DFT results

crystal; symmetry; case; method; theoretical minimum direct energy gap [eV]; measured
lithium metagallate; P4/mmm, no. 123; +1.6% uniaxial strain along [001]; GW (G0W0 from PBEsol); 3.276; unstrained LiGaO2 (orthorhombic, Pna21): band gap = 5.6 eV